Simulation summary

GeAs<sub>2</sub>Te<sub>4</sub> (R-3m, no. 166), ultrathin sheet, 2L by HSE06 hybrid DFT → electron effective mass 0.06 mₑ
Ta<sub>3</sub>TeI<sub>7</sub> (P6<sub>3</sub>mc, no. 186), ultrathin sheet, number of layers: 1 by HISS+SOC → electron effective mass 1.51 mₑ
MgCd2ZnSe4 (P3m1) by DFT (PBEsol) → electron effective mass 0.10 mₑ
Bi<sub>2</sub>Te<sub>3</sub> (Pnma, no. 62), ultrathin sheet, number of layers: 1 by DFT-LDA (remark: doubtful) → electron effective mass 0.11 mₑ
YBr3 (R-3) by r²SCAN+D3(BJ) → electron effective mass 1.63 mₑ
SrSiAs<sub>2</sub>O<sub>8</sub> (C2/m, no. 12) by r²SCAN+D4 → electron effective mass 0.47 mₑ
Tl<sub>2</sub>TiCl<sub>2</sub>Br<sub>4</sub> (C2/m, no. 12) by DFT (PBEsol) → electron effective mass 1.51 mₑ
Ga<sub>8</sub>SeS<sub>7</sub> (Cm, no. 8) by r²SCAN+D3(BJ) (remark: doubtful) → electron effective mass 0.54 mₑ
In<sub>2</sub>Al<sub>3</sub>P<sub>3</sub>Sb<sub>2</sub> (R3m, no. 160) by HISS → electron effective mass 0.16 mₑ
BaSrIn<sub>2</sub>I<sub>6</sub> (R3, no. 146) by r2SCAN meta-GGA (remark: doubtful) → electron effective mass 1.08 mₑ
Ag8SiGe3S12 (P1) by DFT (PBEsol) → electron effective mass 0.18 mₑ
Rb4I3BrF4 (Amm2) by DFT (PBEsol) → electron effective mass 0.77 mₑ